* antipolar orthorhombic (Pbca) ZrO2 doped with 6.25 cat.% In, charge-compensated by oxygen vacancies on 1.56% of the O sites, lattice-matched to the polar phase's (111) plane under 0% biaxial strain, own minimum-energy orientation, cation disorder from a single Zr30In2O63 SQS: HSE06 on r²SCAN+rVV10 geometries (remark: not checked against measurements) computed VBM–CBM gap (counting any defect levels) 4.96 eV
* near-interfacial O vacancy in the Al2O3/InAs(001) heterostructure (In-terminated substrate), 3.2 Å into the amorphous Al2O3 from interface 2, the lower cation-terminated (001) face of InAs against Al2O3, at a site bonded to 3 Al: HSE06 (remark: one site in one model) net spin magnetic moment in charge state +1 1 μ_B, closest Al–Al distance across the vacancy at charge +1 2.96 Å, Hirshfeld spin moment of the Al atom carrying the most spin, charge state +1 0.35 μ_B